Computed values

| Compound | Symmetry | System | Theory | Remark | Result |
|---|---|---|---|---|---|
| amorphous-phase SnO2 | - | reaction Sn-O + NH3 → Sn-NH2 + H-O of one molecule with one Sn-O bond, one bond chosen for a low-lying TS, d(Sn–O) = 2.01 Å, ∠Sn–O–Sn = 132° and 138° from this bond, 6 O on the attacked Sn, 3 Sn on the leaving O | PBE0-D3(BJ) on r2SCAN+rVV10 geometries | barely checked against measurements; a learned potential made the glass; other bonds change too; probably about 0.2 eV too low, to judge by coupled cluster on molecules; the search is unsure in glasses with a metal; the attacked bond doesn't fully break | E(TS) − E(free molecule) − E(empty glass) -0.25 eV |
| gas-phase ion-pair formation e⁻ + Se(NEt2)(OH) → Se(NEt2)⁺ + OH⁻ + e⁻ | - | - | B2GP-PLYP-D3(BJ)//ωB97X-D3(BJ) | not checked against measurements | thermodynamic energy threshold E_thr at 0 K 8.17 eV |
| α-aluminum(III) oxide | R-3c | Ni in an interstitial position, charge +3, spin 1/2, about Ci symmetry, nucleus: Ni with 6 O at 1.85 to 1.98 Å and 2 Al at 2.27 to 2.28 Å, part of the defect and with the most spin | PBEsol on HSE06 geometries | transition-metal guests' couplings missed their lab check; much of the isotropic part may be the PAW potential's error; the orbital term is left out, and may be large | A_iso(⁶¹Ni) 41.2 MHz |
| CH3C(CH2)NC(CH2)NCH(CH2)CH2/NiSi(010) (Ni/Si-terminated, axis convention b < a < c) | - | - | rev-vdW-DF2 | - | minimum adsorbate–surface C–Si distance 1.92 angstrom; minimum adsorbate–surface N–Si distance 1.81 angstrom; minimum adsorbate–surface C–Ni distance 2.02 angstrom; longest C–C bond in the adsorbed species 1.54 angstrom; longest intra-adsorbate C-N bond length 1.49 angstrom |
| β-Si3N4 (0001) facet functionalized with NH2 at 6.0/nm² and NH at 6.0/nm² | - | C atom (in a molecule with no bond to the surface; bonded to N and 2 C; C-N 1.37 Å, C-C 1.40 to 1.41 Å) of intact adsorbed benzotriazole, coverage 0.67 × 10¹⁴ cm⁻² | PBEsol ΔSCF on r2SCAN+rVV10 geometries | not checked against measurements | core-level C 1s binding-energy shift (relative to C bonded to N and 2 C in gaseous benzotriazole, 1.38, 1.40 and 1.41 Å from its heavy neighbours) -1.60 eV |
| adsorbate-free NiAl(110) | - | ordered monolayer of the phosphonic acid C12H24F3O3P (R-PO(OH)2 → RPO3H* + ½ H2, R = 12,12,12-trifluorododecyl), 3.46 molecules/nm², 2 per cell | rev-vdW-DF2 | this kind of calculation missed its lab check; such changes were mostly too negative | change in work function after coating (Δφ) -0.55 eV |
| monoclinic gallium sesquioxide | - | N incorporated on the O sublattice neighboring Zn incorporated on the Ga sublattice, charge +2, at a 4-fold site of Ga and a 3-fold site of O, C1 symmetry, local vibrational mode: the only one, mainly a stretch of O-N | r²SCAN | its lab check passed, but had no case like this | ν_harm 1310 cm-1; harmonic vibrational frequency with the defect's ¹⁴N replaced by ¹⁵N 1285 cm-1; harmonic vibrational frequency with ¹⁸O substituted for ¹⁶O at an O site 1.27 Å from the defect N atom 1277 cm-1 |
| amorphous In-Ga-Zn oxide (In:Ga:Zn = 3:2:1) | - | Ga atom (bonded to 4 O; 3.04 Å from the defect) at an O vacancy (charge +2; the missing O was bonded to 1 In, 2 Ga and 1 Zn; nearest metals In at 2.3 Å, Ga at 2.3 Å, Ga at 2.4 Å, Zn at 2.9 Å and Ga at 3.0 Å) | r²SCAN | not checked against measurements; a learned potential made the glass; without the cell's charged background, about 0.2 eV higher per unit of positive charge; with the core hole its sign may differ | initial-state Ga 1s core-level shift (CLS) from the mean Ga binding energy in the defect-free film -0.09 eV; initial-state Ga 1s core-level shift (CLS) from the same atom's binding energy in the pristine structure 0.11 eV |
| amorphous In2O3 | - | In atom (bonded to 6 O at 2.07 to 2.57 Å), defect-free, quenched sample 6 | r²SCAN | such values missed their lab check, which had only other elements; a learned potential made the glass | ¹¹⁵In quadrupole coupling C_Q (eQV_zz/h) -171 MHz; EFG tensor asymmetry 0.61 |
| Ti | P63/mmc | free-standing 3.94 nm thick (0001) film, 17 atomic layers, 300 K, current along [1-100] | r²SCAN | not checked against measurements; magnetic here, unlike the bulk, perhaps spuriously; functionals differ widely on its moments | ballistic Landauer conductance per width 29.0 G₀/nm; G_ballistic/A 0.570 ×10¹⁵ S/m²; ratio of ballistic conductance per cross-sectional area to that of the bulk 0.959; bulk-normalized conductivity (CRTA, same τ as bulk) 0.889; majority-spin ballistic conductance fraction G_maj/(G_maj + G_min) 53 % |
| bare, unpassivated (001) surface of the monoclinic polymorph of HfO2 | - | surface Hf atom (bonded to 6 O; 0.9 Å below the adsorbate-free surface's top heavy atom) beside reacted iPrOH (split into C3H7O (on Hf) and H (on O)), coverage 0.95 × 10¹⁴ cm⁻² | r2SCAN on r2SCAN+rVV10 geometries | the surface is metastable, as it has a lower form; other products may be lower | ground-state q_Bader(Hf) 2.65 e; final-state partial charge on Hf from Bader analysis, including the charge of the core hole 2.79 e |
| bilayer of a-HfO2 on top of a-In3GaZn2O8 | - | Ga atom (bonded to 4 O at 1.80 to 1.93 Å; 3.7 Å from the defect's centre; 0.9 Å into the amorphous HfO2 from the interface) at N on O's site with added H (charge +6; 1.2 Å into the amorphous In3GaZn2O8 from the interface) in a stack | PBEsol ΔSCF on HSE06 geometries | atoms' shifts narrowly missed their lab check; one small model of the interface; includes a wider rearrangement of the stack; atoms move off their sites | ΔEB(Ga 2p) relative to the same atom in the defect-free system 0.96 eV; initial-state term of ΔEB(Ga 2p) relative to the same atom in the defect-free model 1.02 eV; final-state term of ΔEB(Ga 2p) relative to the same atom in the defect-free model -0.06 eV |
| zinc-blende gallium monoarsenide | F-43m | antisite As on the Ga sublattice neighboring a vacancy on the Ga sublattice, charge 0, spin 1/2, about C1 symmetry, nucleus: Ga with 4 As at 2.43 to 2.52 Å, 2.43 Å from the atom with the most spin | HSE06 | probably depends on the cell's size; the isotropic part lacks core polarization | A_iso(⁶⁹Ga) -49.4 MHz; anisotropic part (A∥ − a_iso)/2 of the ⁶⁹Ga hyperfine interaction 5.29 MHz |
| clean Ru(0001) | - | band of the antisymmetric Ru-C stretch of CH2 bonded to three Ru (the lower in wavenumber of 2 such; one mode per cell) at the reacting site after the step Me* → CH2* + H* (earlier: Me is adsorbed alone), simulation cell of 1.0 nm² | rev-vdW-DF2 | not checked against measurements; the product may have lower forms | out-of-plane IR intensity per cell 0.2 km/mol |
| Au5 cluster adsorbed on clean InP(110) | - | most stable flat-lying geometry | r2SCAN+rVV10 | may include a change of the surface itself; the flat form isn't level | shortest Au-Au internuclear distance in the cluster 2.66 angstrom; minimum distance to surface P atoms 2.28 angstrom; sum of the Bader charges of the cluster atoms -0.74 e; Hirshfeld net spin population N↑ − N↓ of the cluster 0.0 μ_B; adhesion energy of the cluster to the support, without cluster relaxation energy (positive = attractive) 7.11 eV |
| Ni2Al3 | P-3m1 | one S atom captured by the Ni monovacancy, vacancy creation plus S insertion beside 7 Al, H2S dissociating to supply S and give off H2, removed Ni at the pure element's chemical potential | RPBE on rescaled r2SCAN geometries | not checked against measurements | E_sol (no ZPE) 2.28 eV; dissolution energy with r2SCAN zero-point correction 2.19 eV |
| bilayer of H-WSeTe (Se-W-Te from the bottom) sliding from AbA BcB to AbA CaC stacking | - | stacking sequence read from the bottom up, capital letters denote anions | HSE06-D3(BJ) on r2SCAN+rVV10 geometries | not checked against measurements | change in the electrostatic potential offset (upper vacuum plateau minus lower) 92.8 mV; switchable 2D polarisation (half the magnitude of the change in vertical dipole per unit area) 0.411 pC/m |
| clean 2×1-reconstructed Ge(001) surface | - | band of the Si-H stretch of SiH2 bonded to C and Ge (2 modes per cell) at the reacting site after the step SiH3CH3(g) → SiH2CH3* + H* (at the two atoms of one dimer (bare Ge and bare Ge)), simulation cell of 2.6 nm² | rev-vdW-DF2 | the product may have lower forms | mean bond distance of the stretching bonds 1.500 angstrom |
| zinc-blende GaP | F-43m | Ir on Ga's site | r²SCAN | - | net atomic charge of Ir from Bader analysis, defect charge state +2 -0.13 e; net atomic charge of Ir from Bader analysis, defect charge state +1 -0.15 e; net atomic charge of Ir from Bader analysis, defect charge state 0 -0.21 e; net atomic charge of Ir from Bader analysis, defect charge state -1 -0.28 e |
| ZnEt2 adsorbed on diamond(111), with one H on each top C atom | - | associative (non-dissociative) adsorption at 1.14 nm⁻² | r2SCAN+rVV10 | - | minimum non-bonding separation of adsorbate Zn from surface H 2.96 angstrom |
| C-type yttrium sesquioxide | - | Ge incorporated on the Y sublattice neighboring a vacancy on the Y sublattice, charge -1, spin 1/2, on the Y site with 6 O at a mean 2.28 Å and the Y site with 6 O at a mean 2.28 Å, about C1 symmetry, nucleus: O with 1 Ge at 1.81 Å and 3 Y at 2.49 to 2.67 Å, 2.68 Å from the atom with the most spin | r2SCAN on HSE06 geometries | this charge is never the stable one | nuclear quadrupole coupling constant of ¹⁷O -6.17 MHz; spin density integrated over the atom's Voronoi cell 0.076 electrons |
| h-BN | P63/mmc | C on B's site next to C on N's site, at the measured lattice, charge 0 | r²SCAN | - | Bader charge on a single N atom at 3.6 Å from the defect centre -2.22 e; Bader charge on a single B atom at 3.6 Å from the defect centre 2.22 e |
| CH2 adsorbed on Rh(111) precovered with 6.0 Cl per nm² | - | 1.01 nm² cell | rev-vdW-DF2 | this method missed its lab check on clean surfaces | reaction energy of formation from gaseous CH4 and gaseous H2 1.07 eV; ΔE_ads relative to the clean surface (positive = weaker adsorption) 0.40 eV |
| initially bare NbN(100), after adsorbing 5.2 H per nm² | - | 0.78 nm² cell | r2SCAN+rVV10 | a rebuilt layer, which a real surface needn't reach | q_H from Bader charge analysis, averaged over added H with 1 N in the first coordination shell 0.37 e; average H–N bond length of added H bonded to 1 N 1.019 angstrom |
| gas-phase ligand-transfer reaction leading from Ti(CH3)Cl3 + Al(N(CH3)2)3 to Ti(N(CH3)2)(CH3)Cl2 + Al(N(CH3)2)2Cl | - | - | PBE0-D3(BJ)//ωB97X-D3(BJ) | not checked against measurements | molar reaction enthalpy ΔrH at T = 298 K -36.1 kJ/mol |
| GeH4 adsorbed on hydroxylated wurtzite ZnO(10-10), with 3.0 terminal OH, 3.0 bridging OH and 3.0 H2O per nm² | - | coverage 0.75 per nm², intact | r2SCAN+rVV10 | - | deformation energy of the surface 0.00 eV; deformation energy of the adsorbate 0.00 eV; interaction energy between the distorted adsorbate and distorted surface -0.32 eV; adsorption energy contribution from nonlocal vdW correlation -0.18 eV; ZPE change on adsorption 0.03 eV; ω_max of the adsorbate (harmonic) 2175 cm-1 |
| low-cristobalite SiO2(101) carrying 4.9 single silanol (≡Si–OH) sites per nm² | - | etch step (*O)2SiF2 + HCl(g) + NH3(g) → (*O)SiClF2 + *OH + NH3(g) (HCl breaking the Si-O back bond, with NH3 as the proton's relay; once the site has reacted with 1 HF), in-plane cell area of 1.63 nm² | r2SCAN+rVV10 | a proton is already shared or passed in the adsorbed state; the saddle covers only a later part of the step | zero-point energy correction to the barrier relative to the adsorbed reactant -0.10 eV |
| alpha-gallium mononitride | - | Ca incorporated on the Ga sublattice neighboring Mg incorporated on the Ga sublattice, charge -1, spin 1/2, about Cs symmetry, nucleus: N with 4 Ga at 1.93 to 1.97 Å, 2.9 Å from the atom with the most spin, mean of 2 alike | DD-PBE0 on HSE06 geometries | - | a_iso(¹⁴N) 3.80 MHz; axial part b of the ¹⁴N hyperfine interaction (A∥ = a_iso + 2b) 2.89 MHz; ¹⁴N nuclear quadrupole coupling constant 0.23 MHz; spin density integrated over the atom's Voronoi cell 0.051 electrons |
| HfZrO4 (hafnium zirconate) | Pc | La incorporated on the Hf sublattice neighboring a vacancy on the O sublattice, polar orthorhombic phase, Hf and Zr in alternate (001) planes, charge +1, on the O site with 2 Hf at 2.04 to 2.13 Å and 1 Zr at 2.17 Å, atom: O with 2 Zr at 2.11 to 2.24 Å, 1 Hf at 2.15 Å and 1 La at 2.44 Å, 2.4 Å from the defect | r2SCAN ΔSCF | such values missed their lab check | O 1s core-level shift relative to the same site in the perfect crystal -0.29 eV; O 1s core-level binding energy shift relative to the average over O sites in the perfect crystal -0.06 eV; O 1s initial-state CLS vs. the equivalent site in defect-free bulk -0.22 eV; final-state contribution to the O 1s core-level shift relative to the same site in the perfect crystal -0.07 eV |
| SiO2/Si3N4 | - | O atom (bonded to 2 Si at 1.63 to 1.70 Å with an angle of 132°; 1.6 Å from the defect's centre; 0.7 Å into the amorphous Si3N4 from the interface) at a regular Si atom (as a self-trapping site) (charge -2; 1.0 Å into the amorphous Si3N4 from the interface) in a stack | HSE06 ΔSCF | atoms' shifts narrowly missed their lab check; one small model of the interface; a lower structure may be missing; includes this model's interface dipole | ΔEB(O 1s) referenced to the average line position inside the a-SiO2 layer without the defect -2.49 eV |
| hafnon (hafnium(IV) silicate) | - | La incorporated on the Hf sublattice, charge 0, spin 1/2, about C1 symmetry, nucleus: O with 1 Si at 1.64 Å and 2 Hf at 2.12 to 2.27 Å, 2.7 Å from the atom with the most spin | r2SCAN on HSE06 geometries | the defect's images may have set the spin's place | nuclear quadrupole coupling constant of ¹⁷O 3.12 MHz; spin density integrated over the atom's Voronoi cell 0.013 electrons |
| interstitial hydrogen near the interface between HfSiO4 and Si(001) | - | HfSiO4 on the lower Si(001) face, interface 2, 7.9 Å into the Si, bonded to 2 Si for q = +1, to 1 Si for q = -1 | HISS | one site in one model; the same calculation in HSE06 missed its lab check | disproportionation energy U_eff for 2 D^q → D^(q+1) + D^(q−1), q = 0 -0.06 eV |